First-principles data

MnFe2O4 (Mn ferrite) (space group Cmcm, no. 63), (110) surface plane
functional: r2SCAN+U
surface energy per unit area: 1.29 J m⁻²

TiO2 (titania) (space group P42/n, no. 86), (101) surface plane
functional: r2SCAN
surface energy per unit area: 0.88 J m⁻²
experimental value: TiO2 (rutile, P42/mnm): mean surface energy 2.2 J/m² (anhydrous surface)

(10-10)-oriented Y3BO3N2 surface (space group P-6m2, no. 187)
functional: r2SCAN
remark: may be polar
surface energy per unit area: 1.14 J m⁻²

(103)-oriented NbCo2 surface (space group I4/mmm, no. 139)
functional: r2SCAN+D3
surface energy per unit area: 2.98 J m⁻²

Sc2Co3Si (space group P63/mmc), (10-12) surface, no spin
functional: PBEsol
surface energy per unit area: 2.14 J m⁻²

(311)-oriented MgAl2Se4 surface (space group Fd-3m, no. 227)
functional: r2SCAN+rVV10
surface energy per unit area: 0.68 J m⁻²

(110)-oriented Be3SiB2 surface (space group I-42d, no. 122)
functional: r2SCAN
surface energy per unit area: 1.88 J m⁻²

KFeO2 (potassium ferrite) (space group Cc, no. 9), (130) surface plane
functional: r2SCAN
surface energy per unit area: 0.61 J m⁻²

(11-26)-oriented PbBiTe3 surface (space group R-3, no. 148)
functional: r2SCAN+rVV10
surface energy per unit area: 0.25 J m⁻²

Co4Pd12S7 (space group I-43m), (111) surface
functional: r2SCAN
surface energy per unit area: 0.59 J m⁻²

NO2 (nitrogen dioxide) (space group Pnma, no. 62), (102) surface plane
functional: r2SCAN+rVV10
remark: perhaps lowered by a distortion
surface energy per unit area: 0.11 J m⁻²

CsZr3F13 (space group P63mc), (10-10) surface
functional: r2SCAN+rVV10
surface energy per unit area: 0.51 J m⁻²

(113)-oriented MgHgGe surface (space group Pnma, no. 62)
functional: r2SCAN+rVV10
remark: perhaps lowered by a distortion
surface energy per unit area: 0.56 J m⁻²

(311)-oriented Ti2NbTc surface (space group Fm-3m, no. 225)
functional: r2SCAN
surface energy per unit area: 2.07 J m⁻²

(11-21)-oriented Zr9CoPd9Pb8Bi surface (space group P31m, no. 157)
functional: r2SCAN
surface energy per unit area: 1.50 J m⁻²

(110)-oriented Mn5SiO12 surface (space group Cmmm, no. 65)
functional: r2SCAN
surface energy per unit area: 1.47 J m⁻²